Computed values

| crystal | case | method | remark | energy relative to the polar orthorhombic Pca2_1 film [meV per formula unit] |
|---|---|---|---|---|
| ZrO2:La (Pca2₁, 6.25% cation-site substitution, 1.56% of O sites vacant for charge balance) | in-plane lattice fixed to the polar phase's (001) plane at +3% biaxial strain, most stable orientation of this phase, one Zr30La2O63 special quasirandom structure | HSE06 on r2SCAN+rVV10 geometries | not checked against measurements | -24.0 |